First-principles data

r²SCAN+rVV10 run on Rh4Ge5 (P-4c2, no. 116) finished: calculated bandgap = 0.00 eV